First-principles data

- SnTiCsBr6 (C2): r2SCAN+U+rVV10 shifted to the HSE06 gap refractive index at 589 nm for light polarized nearly perpendicular to the ab plane 1.94, refractive index along the b axis at 589 nm 1.98, refractive index for 589 nm light polarised at an angle of 7° to the a-axis 2.22
- Cs4HI2Br (P2/m): r2SCAN+rVV10 shifted to the HSE06 gap refractive index along the b axis at 589 nm 1.71, refractive index for 589 nm light polarised at an angle of 5° to the a-axis 1.71, refractive index at 589 nm for light polarized nearly perpendicular to the ab plane 1.72